- hexagonal diamond Si [#194], -2.4% (11-20) biaxial strain: DFT (r2SCAN) strain energy 16.99 meV atom⁻¹, mean in-plane stress (negative in compression) -5.748 GPa
- hexagonal ZnTe [#181], -1.2% (11-20) biaxial strain: PET-MAD-S 1.6 (machine-learned potential) strain energy 2.552 meV atom⁻¹, mean in-plane stress (negative in compression) -1.307 GPa
- PbSn2S3 [P-3m1], -1.5% uniaxial strain along [1-100]: DFT-PBEsol strain energy 1.139 meV atom⁻¹, uniaxial normal stress (compression negative) -0.922 GPa
- cubic Fe13Ge3 [#221], -1.5% [111] uniaxial strain: DFT-PBEsol (remark: doubtful) strain energy 2.835 meV atom⁻¹